In₂AgLiSe₂S₂ (C2, no. 5) was studied in HSE12s, where its hole effective mass mh* harmonically averaged over directions equals 0.498 m_0, its isotropic shear modulus μ (Hill approximation) equals 16.88 GPa, its Young's modulus (Voigt–Reuss–Hill average) equals 44.79 GPa, its highest Gamma-point phonon wavenumber of the calculated cell equals 333.3 cm^-1, its energy of mixing ΔE_mix (reference states: LiAgIn₂S₄ and LiAgIn₂Se₄, both in space group I4̄) equals 3.874 meV per atom and its νH equals 0.327.
Within GGA-PBEsol, Ag₂LaSrAs₂ (P3̄m1, no. 164) (remark: without LO-TO splitting) is found to have a highest Γ-point phonon frequency of 198 cm^-1.
Within rev-vdW-DF2, TlRb₃Cl₄ (I4/mmm, no. 139) is found to have a bulk modulus K of 18 GPa.
Within HSE06 hybrid DFT, AlB₃P₄ (R3m, no. 160) is found to have a V/N of 13.6 A^3/atom.